- Mg2YCu2Ge2 [R-3m]: DFT-HSE06 density of states within about 0.4 eV of the Fermi energy 0.165 states/eV per atom
- tetragonal ZrMoAl<sub>6</sub> [#123], neutral interstitial oxygen, 32-atom supercell: DFT-PBEsol density of states within about 0.4 eV of the Fermi energy 0.392 states/eV per atom